DFT results

Fe2Ni in I4/mmm, (110) surface, 6.9 Å film
functional: GGA-PBEsol
average nearest-neighbour interatomic distance: 2.420 angstrom
geometric slab thickness excluding atomic radii: 5.159 angstrom
minimum nearest-neighbour distance: 2.406 angstrom